Calculated properties

At the r²SCAN shifted to the HSE06 gap level, NaHgGaF6 (space group P-31c, #163) shows a static refractive index n(0) of 1.51, an ε_∞ of 2.27, a refractive index at 589 nm of 1.52, a long-wavelength refractive-index anisotropy of 0.044, a Δn at 589 nm of 0.047 and an Abbe number (ν_d) of 57.